Simulation summary

Task: estimate the r2SCAN meta-GGA result for Au<sub>2</sub>Pd<sub>2</sub>Mo [P-3m1, #164].
Answer: 400–700 nm absorption cross section per volume of a sphere in water in the small-particle limit 14 μm²/μm³ and 700–1350 nm absorption cross section per volume of a sphere in water in the small-particle limit 3.3 μm²/μm³